First-principles data

α-CaF2, point defect H_i, charge +1, D2h symmetry, local vibrational mode: the highest of 3, an asymmetric F-H-F stretch by r²SCAN (remark: rough, as the stretch pulls hard on its neighbours) → harmonic frequency ω 1683 cm-1, harmonic vibrational frequency of the deuterated defect (H → D) 1216 cm-1
4H-SiC, P_C-Be_Si pair, 4H polytype, charge 0, spin 1/2, on the hexagonal site of Si and the quasi-cubic site of C, about C1 symmetry, nucleus: C with 1 Be at 1.81 Å and 3 Si at 1.85 to 1.86 Å, 2.95 Å from the atom with the most spin by PBEsol on HSE06 geometries → isotropic HFCC for ¹³C 8.54 MHz, ¹³C anisotropic hyperfine parameter b (A∥ = a + 2b) 6.63 MHz, N↑ − N↓ in the atom's Voronoi cell 0.065 electrons
Ni(111) at a terrace loading of 1.2 I/nm², etch step *NiI + *I → NiI2(g) (the Ni is an adatom, and takes I from the terrace), 0.83 nm² slab cell by r2SCAN+rVV10 (remark: not checked against measurements) → reaction barrier 0.13 eV, reverse activation energy from the adsorbed products 0.33 eV
adsorbed SiHI2 on a NiSi(111) surface terminated by nickel and silicon and already carrying 1.9 acetylacetonate ligands per square nanometer, 1.54 nm² cell, acac: acetylacetonate by optB88-vdW//rev-vdW-DF2 (remark: the same calculation in rev-vdW-DF2 missed its lab check on clean surfaces; an adsorbed state may be short-lived; the clean surface's cell may differ in width) → ΔE_ads relative to the clean surface (positive = weaker adsorption) 0.17 eV
a-InGaZnO4 at a low density of 5.24 g/cm³, Zn atom (with a share of the trapped electrons; neighbours O at 1.95, 2.00 and 2.27 Å; nearest metal Ga at 2.35 Å; 2.57 Å from the defect) at interstitial H (charge -1; as a hydroxyl; nearest metals Zn at 2.6 Å, In at 2.7 Å, Ga at 3.4 Å, Ga at 3.5 Å and Zn at 3.6 Å) by r²SCAN (remark: a learned potential made the glass; metals trap two of the electrons, and in HSE06 such forms are almost never as stable as charge +1; includes a lasting rearrangement of the glass) → excess s-electron population in the atomic sphere over that of the same atom in the absence of the defect 0.08
amorphous In-Zn oxide (In:Zn = 1:1), O atom (bonded to 3 In and 1 Zn; 2.76 Å from the defect) at an O vacancy (charge +2; the missing O was bonded to 2 In and 2 Zn; nearest metals In at 2.4 Å, In at 2.7 Å, Zn at 2.7 Å, Zn at 2.7 Å and Zn at 2.7 Å) by LAK on r2SCAN geometries (remark: such values missed their lab check; a learned potential made the glass) → oxygen-17 quadrupolar coupling C_Q -3.51 MHz
adsorbed Fe monomer at a type-B step (triangular microfacet) on Ag(111) by GGA-PBEsol (remark: the same calculation in r2SCAN+rVV10 missed its lab check on metal adatoms) → ΔE_ads at the bottom of the step, from the free atom (negative for exothermic adsorption) -3.512 eV
the reaction Hf(CpH)(NH2)Cl2* → Hf(CpH)Cl2* + NH2* on Hf/N-terminated HfN(100) by rev-vdW-DF2 → hafnium-nitrogen distance in the activated complex (bond being broken) 2.99 Å, magnitude of the TS imaginary frequency with the slab atoms held fixed 184 cm-1, net Bader charge of the adsorbate at the transition state -1.30 e, zero-point energy correction to the forward activation energy -0.04 eV